DFT results

layer of (100)-oriented o-Hf0.5Zr0.5O2 with an amorphous SiO2 underlayer, Si atom (bonded to 4 O at 1.53 to 1.78 Å; 2.6 Å from the defect's centre; 3.3 Å into the amorphous SiO2 from the interface) at an O vacancy (charge +2; 3.0 Å into the amorphous SiO2 from the interface) in a stack by HSE06 ΔSCF (remark: atoms' shifts narrowly missed their lab check; one small model of the interface; the alloy is an ordered stand-in; the frozen core made Si's shifts 12% too large in test molecules) -> Si 2p binding energy shift relative to the average inside the defect-free amorphous SiO2 1.89 eV
pseudomorphic Si0.5Ge0.5 on Si(001), Si atom (bonded to 2 Si at 2.33 Å and 2 Ge at 2.38 to 2.39 Å; 2.7 Å from the defect's centre; 7.8 Å into the Si0.5Ge0.5 from the interface) at interstitial H (charge -1; 7.5 Å into the Si0.5Ge0.5 from the interface) in a stack by HSE06 ΔSCF (remark: atoms' shifts narrowly missed their lab check; one small model of the interface; the frozen core made Si's shifts 12% too large in test molecules) -> ΔBE(Si 2p) vs. the interior average of defect-free Si0.5Ge0.5 -0.44 eV
GaN with Si3N4 films on its polar faces, Si atom (bonded to 3 N at 1.77 to 1.85 Å; 0.0 Å from the defect's centre; 5.2 Å into the amorphous Si3N4 from the interface at the N face (000-1) of GaN) at a Si dangling bond (backed by three N) (charge -1; 5.2 Å into the amorphous Si3N4 from the interface at the N face (000-1) of GaN) in a stack by PBEsol ΔSCF on HSE06 geometries (remark: atoms' shifts narrowly missed their lab check; one small model of the interface; the frozen core made Si's shifts 12% too large in test molecules) -> Si 2p binding energy shift relative to the average inside the defect-free amorphous Si3N4 -2.28 eV, Si 2p ΔBE (initial-state part, ref. mean BE inside a-Si3N4 without the defect) -1.96 eV, Si 2p CLS, screening part (ref. mean line inside defect-free a-Si3N4) -0.32 eV
monoclinic HfO2(001) on amorphous SiO2, Si atom (bonded to 3 O at 1.66 to 1.71 Å and 1 Hf at 3.08 Å; 1.3 Å from the defect's centre; 0.7 Å into the amorphous SiO2 from the interface) at an O vacancy (charge 0; 0.6 Å into the amorphous SiO2 from the interface) in a stack by HSE06 ΔSCF (remark: atoms' shifts narrowly missed their lab check; one small model of the interface; the frozen core made Si's shifts 12% too large in test molecules) -> Si 2p binding energy shift relative to the average inside the defect-free amorphous SiO2 -2.14 eV